Simulation summary

crystal  system  theory  remark  transition-state energy (relative to the separated reactants) [eV]  activation barrier (from the adsorbed state) [eV]  shift of the transition-state energy by the inhibitor (inhibited less uninhibited surface, each at its best site) [eV]  reaction energy (from the separated reactants to the adsorbed products) [eV]  reaction energy (from the separated reactants to the separated products) [eV]
amorphous SiO2 with 4.1 OH per nm²  reaction Ru(tmm)(CO)3 → Ru(tmm)(CO)2* + CO (Ru(tmm)(CO)3 = tricarbonyl(trimethylenemethane)ruthenium) at a full inhibitor layer of pivalic acid (bound by tBuCOOH + OH* → C5H9O2* + H2O; 2.8 per nm²), less one molecule per cell,, 1.45 nm² cell  optB88-vdW//r2SCAN+rVV10  not checked against measurements; one patch of a glass that a learned potential made; the slab has a lower form  0.91  1.87  0.20  0.50  0.91